formula; symmetry; case; method; remark; result
InCuSn2; No. 123; constrained to the Ag2CuIn lattice; LDA (VWN); doubtful; Fermi velocity averaged over the Fermi surface 11.39 10⁵ m/s
CuV2S4; No. 44; at 20 gigapascals; DFT-PBEsol; -; electronic density of states near the Fermi level (within about 0.2 eV) 0.610 states/eV per atom
MgCd2HgS4; Pm; +2.4% uniaxial strain along [001], other dimensions held; MS-PBEl; -; "E_strained − E_unstrained 3.108 meV atom⁻¹; tension-positive uniaxial stress 1.858 GPa"
RhAlMo2; No. 123; -; RPA@r²SCAN; -; ΔEf -0.24 eV per atom